| crystal | case | method | remark | result |
|---|---|---|---|---|
| wurtzite-type Al₀.₇₅Sc₀.₂₅N(0001) capacitor with C-terminated TaC(111) electrodes at zero bias | 8 cation planes thick, ordered alloy with zigzag chains of the rarer cation, rock-salt TaC strained to fit the film, abrupt single-domain model | PBEsol on r2SCAN+rVV10 geometries | the same calculation in r2SCAN+rVV10 missed its lab check; includes any change in the interface's bonding | ferroelectric modulation of the electron barrier height (polarisation away from minus towards the electrode) -0.70 eV |
| (001)-oriented polar orthorhombic ZrO₂ (space group Pca2_1) between short-circuited zirconium-terminated ZrN(111) electrodes | 8 cation planes thick, rock-salt ZrN strained to fit the film, abrupt single-domain model, polarization counted from cubic fluorite | PBEsol on r2SCAN+rVV10 geometries | the same calculation in r2SCAN+rVV10 missed its lab check; the electrode is strained by up to 6.2%; a band edge is near the Fermi level in r2SCAN+rVV10, so carriers may spill into the film; includes any change in the interface's bonding | ferroelectric modulation of the electron barrier height (polarisation away from minus towards the electrode) 0.27 eV |
| (001)-oriented polar orthorhombic ZrO₂ (space group Pca2_1) between short-circuited (110)-oriented tungsten electrodes | 6 cation planes thick, bcc W strained to fit the film, abrupt single-domain model, polarization counted from cubic fluorite | LDA on r2SCAN+rVV10 geometries | the same calculation in r2SCAN+rVV10 missed its lab check; the film is so thin that its interfaces distort its middle; includes any change in the interface's bonding | ferroelectric modulation of the electron barrier height (polarisation away from minus towards the electrode) -0.13 eV |
| (001)-oriented polar orthorhombic HfO₂ (space group Pca2_1) between short-circuited titanium-terminated TiN(111) electrodes | 6 cation planes thick, rock-salt TiN strained to fit the film, abrupt single-domain model, polarization counted from cubic fluorite | LDA on r2SCAN+rVV10 geometries | the same calculation in r2SCAN+rVV10 missed its lab check; the film is so thin that its interfaces distort its middle; includes any change in the interface's bonding | ferroelectric modulation of the electron barrier height (polarisation away from minus towards the electrode) -0.09 eV |
| (0001)-oriented wurtzite Al₀.₆₇Sc₀.₃₃N between shorted (111)-oriented tantalum electrodes | 8 cation planes thick, ordered alloy with zigzag chains of the rarer cation, bcc Ta strained to fit the film, single domain | PBEsol on r2SCAN+rVV10 geometries | the same calculation in r2SCAN+rVV10 missed its lab check; the electrode is strained by up to 5.3%; an electrode reconstructed; an interface reacted; includes any change in the interface's bonding | ferroelectric modulation of the electron barrier height (polarisation away from minus towards the electrode) 0.44 eV |
| (0001)-oriented wurtzite Al₀.₆₇Sc₀.₃₃N between shorted (111)-oriented aluminum electrodes | 8 cation planes thick, ordered alloy with zigzag chains of the rarer cation, fcc Al strained to fit the film, abrupt single-domain model, with 1/3 N removed for each outermost cation at its top interface, at the bottom electrode | PBEsol with a finer k-mesh on r2SCAN+rVV10 geometries | the same calculation in r2SCAN+rVV10 missed its lab check; an electrode reconstructed; includes any change in the interface's bonding | ferroelectric modulation of the electron barrier height (polarisation away from minus towards the electrode) -0.22 eV |
| a shorted capacitor of wurtzite AlN (0001) between Hf(0001) electrodes | 8 cation planes thick, hcp Hf strained to fit the film, single domain | r2SCAN+rVV10 | this method missed its lab check; an interface reacted; includes any change in the interface's bonding | ferroelectric modulation of the electron barrier height (polarisation away from minus towards the electrode) -0.41 eV; ferroelectric modulation of the electron barrier height after scaling to a thick film (polarisation away from minus towards the electrode) -0.41 eV; effective screening length λ_eff -0.013 Å |
| short-circuited Al/o-HfO₂/Al heterostructure (polar Pca2_1 phase, all layers (111)-oriented) | 6 cation planes thick, fcc Al strained to fit the film, abrupt single-domain model, polarization counted from cubic fluorite | PBEsol with a finer k-mesh on r2SCAN+rVV10 geometries | the same calculation in r2SCAN+rVV10 missed its lab check; includes any change in the interface's bonding | ferroelectric modulation of the electron barrier height (polarisation away from minus towards the electrode) -0.15 eV |
| Pt(001)/P4mm-BaTiO₃(001)/Pt(001) junction in short circuit | 17 cation planes thick, ending in BaO, at -3% biaxial strain, fcc Pt strained to fit the film, single domain | PBEsol on r2SCAN+rVV10 geometries | the same calculation in r2SCAN+rVV10 missed its lab check; an interface reacted; includes any change in the interface's bonding | ferroelectric modulation of the electron barrier height (polarisation away from minus towards the electrode) -0.29 eV |
| a shorted capacitor of wurtzite Al0.75Sc0.25N (0001) between Hf(0001) electrodes | 8 cation planes thick, ordered alloy with zigzag chains of the rarer cation, hcp Hf strained to fit the film, single domain | RPBE on r2SCAN+rVV10 geometries | the same calculation in r2SCAN+rVV10 missed its lab check; an interface reacted; includes any change in the interface's bonding | ferroelectric modulation of the electron barrier height (polarisation away from minus towards the electrode) -0.73 eV |
| metal–ferroelectric–metal stack (P4mm KNbO₃ (001) film, CoAl (001) electrodes with Co termination, short-circuited) | 17 cation planes thick, ending in NbO2, CsCl-type CoAl strained to fit the film, abrupt single-domain model | PBEsol with a finer k-mesh on r2SCAN+rVV10 geometries | the same calculation in r2SCAN+rVV10 missed its lab check; sensitive to the k-mesh; carriers spilled into the film in r2SCAN+rVV10, so barriers and fields reflect a pinned band edge, not the interface; includes any change in the interface's bonding | ferroelectric modulation of the electron barrier height (polarisation away from minus towards the electrode) 0.56 eV |
| (111)-oriented polar orthorhombic Hf₀.₅Zr₀.₅O₂ (space group Pca2_1) between short-circuited (0001)-oriented ruthenium electrodes | 6 cation planes thick, ordered alloy, hcp Ru strained to fit the film, abrupt single-domain model, polarization counted from cubic fluorite, with Y in place of all the outermost cations and 1/2 O removed for each outermost cation at its top interface, at the bottom electrode | RPBE on r2SCAN+rVV10 geometries | the same calculation in r2SCAN+rVV10 missed its lab check; includes any change in the interface's bonding | ferroelectric modulation of the electron barrier height (polarisation away from minus towards the electrode) -0.20 eV |